- isolated neutral Hf–Hg diatomic system, lowest-energy spin-unrestricted solution found: scalar-relativistic r2SCAN spin-squared expectation value ⟨S²⟩ at 1.6 Å 6.01, spin-squared expectation value ⟨S²⟩ at 1.8 Å 6.01, spin-squared expectation value ⟨S²⟩ at 2 Å 6.01, spin-squared expectation value ⟨S²⟩ at 2.2 Å 2.14, spin-squared expectation value ⟨S²⟩ at 2.4 Å 2.15, spin-squared expectation value ⟨S²⟩ at 2.6 Å 2.15